{"compound": "rhombohedral GeTe (11-20) covered by rhombohedral LaAlO₃ (11-20)", "method": "r2SCAN+rVV10", "ideal work of separation [J/m^2]": 0.59, "shortest interatomic distance across the interface [Å]": 2.00, "interfacial dipole energy [eV]": -0.72}
{"compound": "I-42m Cu2ZnSiTe4(001) on Fm-3m CaSe(100)", "method": "r2SCAN+rVV10", "ideal work of separation [J/m^2]": 0.68, "shortest interatomic distance across the interface [Å]": 2.41, "interfacial dipole energy [eV]": 0.75}
{"compound": "P63/mmc Ti2AlC(0001) on C2/m As2Te3(100)", "method": "r2SCAN+rVV10", "remark": "this method failed a lab check: work of separation", "ideal work of separation [J/m^2]": 3.32}
{"compound": "P4/ncc Sr3SiO5(101) on F-43m BN(110)", "method": "r2SCAN+rVV10", "ideal work of separation [J/m^2]": 1.53, "shortest interatomic distance across the interface [Å]": 1.42, "interfacial dipole energy [eV]": -2.28}
{"compound": "I41/a CaWO4(001) on I23 Bi12SiO20(100)", "method": "r2SCAN+rVV10", "ideal work of separation [J/m^2]": 0.76, "shortest interatomic distance across the interface [Å]": 2.21, "interfacial dipole energy [eV]": 1.15}
{"compound": "Co2Si-type Ni₂Si (101) with a Bi (0001) overlayer", "method": "r2SCAN+rVV10", "ideal work of separation [J/m^2]": 1.46, "work of adhesion (lesser of the work of separation and twice the metal surface energy) [J/m^2]": 0.62, "θ_c [deg]": 0, "interlayer distance at the interface [Å]": 1.79}
{"compound": "P42/nmc HfO2(100) on F-43m TiPtSn(110)", "method": "r2SCAN+rVV10", "ideal work of separation [J/m^2]": 1.95, "shortest interatomic distance across the interface [Å]": 1.81, "interfacial dipole energy [eV]": -1.72}
{"compound": "trigonal La₂O₂Se (0001) covered by β-Ta₂N (11-2-1)", "method": "r2SCAN+rVV10", "remark": "this method failed a lab check: work of separation", "ideal work of separation [J/m^2]": 1.66}